First-principles data

crystal  space group  method  remark  net magnetization [Bohr magnetons per atom]
hexagonal Mg$_{2}$Cr$_{3}$O$_{8}$  P6$_{3}$mc, No. 186  r2SCAN+U  -  0.46
double perovskite Ba$_{2}$LuNbO$_{6}$  -  HSE06  -  0.00
GdCu3S3  R-3  r2SCAN  -  0.00
rhombohedral Mn$_{3}$O(CN$_{2}$)$_{2}$  R-3m, No. 166  r2SCAN  -  0.00
tetragonal TlAg$_{2}$PO$_{4}$  I-42m, No. 121  HSE06  -  0.00
GdZnAlTe4  Pnma  r2SCAN+rVV10  the magnetic order is undecided  0.00
orthorhombic Cs$_{2}$Hg$_{3}$Te$_{4}$  Pnma, No. 62  r2SCAN+rVV10  -  0.00
triclinic Na$_{4}$CuO$_{4}$  P-1, No. 2  r2SCAN  -  0.00
monoclinic Bi$_{2}$MnGaO$_{6}$  Pc, No. 7  r2SCAN+U+rVV10  the magnetic order is undecided  0.40
CaPt2Be  P63/mmc  r2SCAN+rVV10  -  0.00
tetragonal FeCl$_{4}$  I-42m, No. 121  r2SCAN+U+rVV10  -  0.80
rhombohedral Li$_{4}$BiSe$_{2}$Br$_{3}$  R-3m, No. 166  r2SCAN+D4  -  0.00